DFT results

hexagonal C5V3W2 [P-6m2, #187] was studied in r2SCAN, where its mass density equals 9.905 g cm⁻³, its mean nearest-neighbour distance equals 2.135 Å, its cell parameter a equals 2.875 Å, its unit cell dimension c equals 13.60 Å and its ⟨d⟩ from the V site to its 6 NNs equals 2.127 Å.
tetragonal AsPTa [P4/nmm, #129] was studied in PBEsol, where its mass density equals 10.03 g cm⁻³, its mean nearest-neighbour distance equals 2.594 Å, its cell parameter a equals 3.533 Å, its unit cell dimension c equals 7.607 Å and its ⟨d⟩ from the Ta site to its 9 NNs equals 2.661 Å.
Within r2SCAN, Hg3STe2 [P63mc] is found to have a mass density of 7.620 g cm⁻³, a mean nearest-neighbour distance of 2.707 Å, a cell parameter a of 4.497 Å, a unit cell dimension c of 22.13 Å and a ⟨d⟩ from the Hg site to its 4 NNs of 2.762 Å.
InGaTe2 [R3m] was studied in r²SCAN+D3(BJ), where its mass density equals 5.519 g cm⁻³, its mean nearest-neighbour distance equals 2.680 Å, its cell parameter a equals 4.191 Å, its unit cell dimension c equals 52.19 Å and its ⟨d⟩ from the Te site to its 3 NNs equals 2.759 Å.
orthorhombic Ag3In2Pd3Pt3Si [Cmm2, #35] was studied in PBEsol, where its mass density equals 12.94 g cm⁻³, its mean nearest-neighbour distance equals 2.623 Å, its cell parameter a equals 4.582 Å, its unit-cell edge length b equals 14.00 Å, its unit cell dimension c equals 5.945 Å and its ⟨d⟩ from the Si site to its 12 NNs equals 2.785 Å.
rhombohedral Fe2MnPt [R-3m, #166] was studied in r2SCAN (remark: not the ground state), where its mass density equals 10.99 g cm⁻³, its mean nearest-neighbour distance equals 2.655 Å, its cell parameter a equals 2.701 Å, its unit cell dimension c equals 25.96 Å and its ⟨d⟩ from the Pt site to its 12 NNs equals 2.696 Å.
Within r2SCAN, monoclinic ordered Mg0.4Zn0.4Cd0.2S0.4Te0.6 [Cm, #8] is found to have a mass density of 4.441 g cm⁻³, a mean nearest-neighbour distance of 2.516 Å, a cell parameter a of 22.33 Å, a unit-cell edge length b of 4.261 Å, a unit cell dimension c of 6.017 Å and a β (conventional cell) of 105.2 °.
LuInNb2O8 [Cm] was studied in HSE06, where its mass density equals 5.773 g cm⁻³, its mean nearest-neighbour distance equals 1.942 Å, its cell parameter a equals 13.23 Å, its unit-cell edge length b equals 3.912 Å, its unit cell dimension c equals 7.009 Å and its β (conventional cell) equals 106.9 °.